Calculated properties

Formula & Case & Functional & Remark & Result \\
\hline
a free-standing (001) film of 6 cation layers cut from monoclinic (P21/c) HfO2 & 2×1 cell, bare, doped with 2 Gd for Hf and 1 O vacancy per 53 Å² cell, dopants in the second cation layer & r²SCAN on r²SCAN+rVV10 geometries & not checked against measurements; includes a move of the O vacancy to the surface & dopant solution energy (bixbyite Gd$_{2}$O$_{3}$ consumed, monoclinic HfO$_{2}$ formed) 0.412 eV per Gd; vacuum-level step change ΔΔE_vac (doped minus undoped, dopant side minus opposite side) -1.11 eV \\
free-standing ($\bar{1}$11) slab of monoclinic (P21/c) Hf$_{0.5}$Zr$_{0.5}$O$_{2}$ with 6 cation layers & Hf and Zr in alternate planes, bare, doped with 2 Gd for Hf and 1 O vacancy per 44 Å² cell, dopants in the middle layers & r²SCAN+rVV10 & not checked against measurements & dopant solution energy (bixbyite Gd$_{2}$O$_{3}$ consumed, monoclinic HfO$_{2}$ formed) 0.733 eV per Gd; absolute change in vacuum-level offset upon doping 0.49 eV \\
free-standing ($\bar{1}$11) slab of monoclinic (P21/c) ZrO$_{2}$ with 6 cation layers & 2 substitutional Gd (surface-layer Zr site) and 1 V_O per 44 Å² supercell, clean slab & r²SCAN on r²SCAN+rVV10 geometries & not checked against measurements & dopant solution energy (bixbyite Gd$_{2}$O$_{3}$ consumed, monoclinic ZrO$_{2}$ formed) -0.333 eV per Gd; vacuum-level step change ΔΔE_vac (doped minus undoped, dopant side minus opposite side) -1.09 eV \\